DFT results

[r2SCAN meta-GGA] CuYAsP(100) surface [No. 129], thickness t = 5.7 Å: electronic DOS in a window of about ±0.2 eV centered on the Fermi energy = 0.537 states/eV per atom